Computed values

DFT (r2SCAN) run on CaNi4GeP2 [P4/mmm, No. 123] finished: ρ × λ (worst axis) = 18.8 ×10⁻¹⁶ Ω m²
DFT (r2SCAN) run on SmNiGe [Pnma, No. 62] finished: plasma frequency ωp = 3.19 eV, rms electron group velocity at EF = 3.12 ×10⁵ m/s, ρ·λ = 16.4 ×10⁻¹⁶ Ω m², min. plasma freq. = 2.82 eV, ħω_p (max) = 3.78 eV, ρλ product along the best axis = 11.1 ×10⁻¹⁶ Ω m²
DFT (r2SCAN) run on CuInZrS3 [P21/m, No. 11] finished: elastic constant C44 = 28.4 GPa, elastic constant C55 = 18.8 GPa, elastic constant C66 = 15.6 GPa, elastic constant C15 = -1.2 GPa, elastic constant C25 = 0.5 GPa, elastic constant C35 = 23.2 GPa
DFT (r2SCAN) run on V3MnFe2 [P4/mmm] finished: saturation magnetization = 0.28 T, spin polarization at EF = 54 %